Formula; Symmetry; System; Method; Remark; Net moment [μB per atom]
CoBaSe2O8; R-3, rhombohedral; ↑↑ spin arrangement; LDA+U; -; 0.25
CdMnSe2; R3m; -; PBEsol+U; not the ground state; 1.25
Fe-Pt-Mn compound FePt2Mn; Pmmm, orthorhombic; -; PBEsol; not the ground state; 1.75
strontium cobalt arsenide (SrCo6As2); P4/mmm, tetragonal; -; PBEsol; -; 0.81
manganese iron boride (MnFe3B4); Pmm2, orthorhombic; -; PBEsol; -; 0.65
Nb2CrCN2; P-3m1, trigonal; -; PBEsol; -; 0.40
cesium lithium cobalt fluoride (Cs2LiCoF6); P-3m1, trigonal; -; r2SCAN; -; 0.40
aluminum copper fluoride (AlCuF6); R-3, rhombohedral; -; PBEsol; -; 0.25
barium vanadium iodide (BaVI4); P2/m, monoclinic; two-up, one-down spin sequence; LDA+U; -; 0.17
Fe2TeS6; P42/mnm; at 5 GPa; rSCAN; -; 0.45
gadolinium nickel phosphide (GdNi2P2); I4/mmm, tetragonal; uniaxially strained by +0.8% along [100]; r2SCAN; -; 1.39
Zn2MnPbBaAs2O2; I4mm, tetragonal; -; WC; -; 0.54
manganese sulfide (MnS2); P6_3mc, hexagonal; up-down-up-down spin configuration; r²SCAN+SOC; -; 0.00
yttrium manganese carbide (YMnC2); Cmcm, orthorhombic; up-down-up-down spin configuration; HSEsol; -; 0.00
Cs3FeSe4; I4/mmm; -; LDA; not the ground state; 0.47
barium calcium manganese oxide (BaCaMnO4); Fmm2, orthorhombic; -; HSE06; -; 0.00